Simulation summary

InGaZnO4 (indium gallium zinc oxide), primary O recoil, layered, Ga/Zn-ordered structure, axes b < a < c, bonded to 3 In and 1 Zn, 182-atom cell at 0 K, kicked along [0.54 -0.85 1], 38° from pointing at a bonded neighbour, on a line that passes 0.7 Å from the O atom 4.7 Å ahead, one trajectory after a recoil of 18.8 eV / HSE06 on r²SCAN geometries (remark: not checked against measurements; may be off, as a trajectory didn't conserve energy well) / potential energy over the perfect crystal's (at the trajectory's highest frame): 15.52 eV
N4 Si3, primary Si recoil, β-Si3N4-type, 4 N neighbours, 182-atom cell, 0 K, knock-on launched along four-index [-0.54 0.06 0.49 -1], 34° off the nearest bond, miss distance 0.3 Å to the Si atom 3.0 Å ahead, single run at 97.2 eV recoil energy / HSE06 on r²SCAN geometries (remark: not checked against measurements) / potential energy over the perfect crystal's (at the trajectory's highest frame): 71.98 eV
AlF3, recoiling Al atom, α-AlF3 structure, bonded to 6 F, 176-atom cell at 0 K, kicked about 3° off [0001], 52° from pointing at a bonded neighbour, on a line that passes 1.4 Å from the F atom 1.1 Å ahead, one trajectory after a recoil of 9.09 eV / RPBE on r²SCAN geometries (remark: not checked against measurements) / potential energy over the perfect crystal's (at the trajectory's highest frame): 6.63 eV
O2 Si1, primary Si recoil, α-quartz prototype, PKA CN = 4 (O), N = 180 atoms, T = 0 K, v_0 along [-0.41 0.18 0.24 -1], 51° to a PKA→neighbor bond, impact parameter b = 1.2 Å for O 1.1 Å downrange, E_PKA = 32.6 eV, single run / PBEsol on r²SCAN geometries (remark: not checked against measurements) / potential energy over the perfect crystal's (at the trajectory's highest frame): 22.36 eV
GaP (gallium phosphide) (F-43m), primary P recoil, PKA coordinated by 4 Ga, 144-atom supercell, 0 K, recoil direction [0.32 -0.48 1], 26° from the direction to a bonded neighbor, impact parameter 1.0 Å with the Ga atom 2.1 Å ahead, single trajectory, PKA energy 39.1 eV / r²SCAN molecular dynamics (remark: may be off, as a trajectory didn't conserve energy well) / potential energy over the perfect crystal's (at 433.76 fs): 16.36 eV / potential energy over the perfect crystal's (at 653.52 fs): 17.72 eV / potential energy over the perfect crystal's (at 976.95 fs): 13.59 eV / potential energy over the perfect crystal's (at 1467.4 fs): 10.43 eV
AlSb (F-43m), recoiling Al atom, bonded to 4 Sb, 144-atom cell at 0 K, kicked along [-1 1 0.2], 43° from pointing at a bonded neighbour, on a line that passes 0.6 Å from the Al atom 4.3 Å ahead, one trajectory after a recoil of 9.95 eV / RPBE on r²SCAN geometries (remark: not checked against measurements) / potential energy over the perfect crystal's (at the trajectory's highest frame): 7.20 eV
N2 O1 Si2, primary N recoil, sinoite structure, axes c < b < a, PKA bonded to 3 Si, 200-atom supercell, 0 K, recoil about 3° off [100] and 59° from the nearest bond direction, impact parameter 1.1 Å to the O atom 2.5 Å ahead, single trajectory at 18.8 eV PKA energy / r2SCAN (remark: not checked against measurements) / potential energy over the perfect crystal's (at the trajectory's highest frame): 15.36 eV
InP (indium phosphide) (F-43m), primary In recoil, E_PKA = 11.9 eV, single run, coordination 4 P, 144-atom box, 0 K, recoil angle ≈3° to [111] and 3° to a PKA-to-neighbor bond vector, impact parameter b = 0.1 Å for P 2.5 Å ahead / r²SCAN molecular dynamics / potential energy over the perfect crystal's (at 834.96 fs): 8.79 eV
GaN (gallium nitride) (P63mc), primary Ga recoil, wurtzite, coordinated by 4 N, 192-atom supercell at 0 K, recoil direction about 3° from [11-20] and 33° from the direction to a bonded neighbor, impact parameter 0.2 Å with the Ga atom 3.2 Å ahead, single trajectory at a recoil energy of 74 eV / HSE06 on r²SCAN geometries (remark: not checked against measurements; the pseudopotentials are a few % off in the closest collision) / potential energy over the perfect crystal's (at the trajectory's highest frame): 51.09 eV
Sb2Te3, recoiling Sb atom, tetradymite structure, bonded to 6 Te, 140-atom cell at 0 K, at r2SCAN+rVV10's lattice, kicked along [-0.49 -0.51 1 -0.26], 24° from pointing at a bonded neighbour, on a line that passes 1.3 Å from the Te atom 2.9 Å ahead, one trajectory after a recoil of 13.1 eV / RPBE on r²SCAN geometries (remark: not checked against measurements) / potential energy over the perfect crystal's (at the trajectory's highest frame): 9.59 eV
HfO2 (hafnium oxide), primary Hf recoil, monoclinic baddeleyite, a < b < c, β = 99°, 7-fold coordinated by O, 192-atom cell at 0 K, recoil about 3° off [001] and 31° from the nearest bond direction, path passing 1.1 Å from the O atom 1.8 Å ahead, single trajectory at 39.1 eV recoil energy / PBEsol on r²SCAN geometries (remark: not checked against measurements) / potential energy over the perfect crystal's (at the trajectory's highest frame): 26.39 eV
MoS2, recoiling Mo atom, 2H polytype, bonded to 6 S, 150-atom cell at 0 K, at r2SCAN+rVV10's lattice, kicked about 3° off [10-10], 65° from pointing at a bonded neighbour, on a line that passes 1.4 Å from the Mo atom 2.8 Å ahead, one trajectory after a recoil of 51.4 eV / r²SCAN molecular dynamics / potential energy over the perfect crystal's (at 6.73 fs): 4.66 eV / potential energy over the perfect crystal's (at 9.07 fs): 7.09 eV / potential energy over the perfect crystal's (at 13.93 fs): 10.73 eV / potential energy over the perfect crystal's (at 20.56 fs): 18.89 eV / potential energy over the perfect crystal's (at 30.67 fs): 22.31 eV / potential energy over the perfect crystal's (at 46.7 fs): 23.01 eV
AlAs (aluminum arsenide) (F-43m), primary Al recoil, one 10.9 eV recoil event along [0.27 -0.77 1] in a 144-atom cell at 0 K, 4-fold coordinated by As, launched 48° from the vector to a bonded neighbour, initial line of flight passing 1.0 Å from the Al atom 3.9 Å ahead / r²SCAN molecular dynamics / potential energy over the perfect crystal's (at 405.04 fs): 7.38 eV
InGaAs2 (indium gallium arsenide), primary As recoil, CuAu-ordered zinc blende, struck atom bonded to 2 Ga and 2 In, 144-atom supercell at 0 K, kick along [-1 0.25 0.08], 41° off the nearest bond, aimed 1.6 Å wide of the Ga atom 1.9 Å ahead, single trajectory following a 17.2 eV recoil / r²SCAN molecular dynamics / potential energy over the perfect crystal's (at 60.73 fs): 9.31 eV / potential energy over the perfect crystal's (at 88.75 fs): 10.24 eV / potential energy over the perfect crystal's (at 135.74 fs): 11.76 eV / potential energy over the perfect crystal's (at 203.97 fs): 13.76 eV / potential energy over the perfect crystal's (at 305.68 fs): 10.37 eV / potential energy over the perfect crystal's (at 452.74 fs): 10.18 eV
B1 N1, primary N recoil, hexagonal BN structure, atom with 3 B neighbours, 192 atoms at 0 K, lattice from r2SCAN+rVV10, recoil direction [1 -0.55 -0.45 -0.43] (45° from a bond), passing 0.6 Å from the N atom 5.0 Å along the path, one run with a 24.8 eV recoil / r²SCAN molecular dynamics / potential energy over the perfect crystal's (at 26.42 fs): 18.48 eV / potential energy over the perfect crystal's (at 39.91 fs): 16.67 eV / potential energy over the perfect crystal's (at 59.09 fs): 18.19 eV / potential energy over the perfect crystal's (at 87.46 fs): 16.88 eV / potential energy over the perfect crystal's (at 130.4 fs): 15.29 eV